DFT results

We ran rev-vdW-DF2 on ReTaS₂Se₂ (space group P-6m2, hexagonal) and found that its net magnetization is 0.1 μ_B/atom.